isolated H adatom on clean m-ZrO<sub>2</sub>(-111)
functional: HSE06//r²SCAN+rVV10
remark: the same calculation in r2SCAN+rVV10 missed its lab check on barriers; it may desorb before it hops; the saddle lies beneath the surface
hopping diffusion barrier along the second easiest direction: 1.968 eV

tungsten adatom on iridium (110)
functional: GGA-PBEsol
remark: the same calculation in r2SCAN+rVV10 missed its lab check on barriers
hopping diffusion barrier along the second easiest direction: 2.197 eV
E<sub>exch</sub>, barrier for swapping with a top-layer atom: 0.894 eV

isolated Y adatom on the clean (010) surface of NiSi (space group Pnma, shortest axis b)
functional: rev-vdW-DF2
remark: the same calculation in r2SCAN+rVV10 missed its lab check on barriers; the adatom is metastable, as it's lower once it enters or rearranges the surface; it may sink or react before it hops; probably depends on the cell's size; the thin slab distorts; the surface is metastable, as it has a lower form
hopping diffusion barrier along the second easiest direction: 1.312 eV

single Ru adatom on clean GaAs(110)
functional: GGA-PBEsol
remark: the same calculation in r2SCAN+rVV10 missed its lab check on barriers; the adatom is metastable, as it's lower once it enters or rearranges the surface; it may sink or react before it hops; it lies within the top layers, so is no ordinary adatom; the saddle lies beneath the surface; assumes that the spin changes freely along the path; functionals disagree on its spin
hopping diffusion barrier along the second easiest direction: 1.359 eV

one H adatom on bare c-TaN(100) (distorted)
functional: r²SCAN+rVV10
remark: this method missed its lab check on barriers; the program warned about an electronic state; the slab's magnetism may be an artefact; a soft, vacancy-free slab, unlike the real crystal
hopping diffusion barrier along the second easiest direction: 0.773 eV

a single Fe adatom on Si(100)-(2×1), with one H on each dimer atom
functional: GGA-PBEsol
remark: the same calculation in r2SCAN+rVV10 missed its lab check on barriers; the adatom is metastable, as it's lower once it enters or rearranges the surface; it may sink or react before it hops; it lies within the top layers, so is no ordinary adatom
hopping diffusion barrier along the second easiest direction: 1.570 eV